Calculated properties

According to LAK on r2SCAN geometries, α-Ga2O3 (R-3c) with Ta on 6.25% of the Ga sites (2.6×10²¹ cm⁻³) (periodic array of neutral dopants, at the undoped r2SCAN lattice, no spin-orbit coupling) (remark: not checked against measurements; dopant states pin the Fermi level, so the carrier count is an estimate) has a mean energy of the lowest minority-spin Ta d level in the conduction band above the valence band edge of 6.44 eV, a low-energy edge of the first minority-spin tantalum d level in the conduction band, referenced to the valence band top of 6.30 eV, a top of the lowest spin-minority Ta d-derived band in the CB, measured from the VBM of 6.54 eV, an occupancy of the lowest Ta d level in the conduction band, minority spin of 0.0 % and a PDOS weight on Ta of the lowest minority-spin Ta-d conduction-band level of 69 %.